Simulation summary

Ga + Pb system (two neutral atoms in free space), lowest electronic state found, head-on collision, by centre-of-mass energy by scalar-relativistic MP2 (remark: not checked against measurements; lacks spin-orbit coupling, which matters here) => r_min(E = 1 eV) 2.009 Å, r_min(E = 3 eV) 1.883 Å, r_min(E = 10 eV) 1.663 Å, r_min(E = 30 eV) 1.427 Å, r_min(E = 100 eV) 1.162 Å
TiN(001)–amorphous ZrO2–TiN(001) junction with O added at an areal density of 5.2 nm⁻², Zr atom (bonded to 7 O at 2.06 to 2.34 Å and 1 N at 2.64 Å; 2.5 Å into the amorphous ZrO2 from the electrode's outer plane) in a stack by PBEsol ΔSCF on r2SCAN geometries (remark: atoms' shifts narrowly missed their lab check; one small model of the interface; the oxide's binding energies are probably too high) => offset of the solid's Fermi-referenced Zr 3d binding energy from the vacuum-referenced Zr 3d ionization energy of gaseous ZrF4 -9.28 eV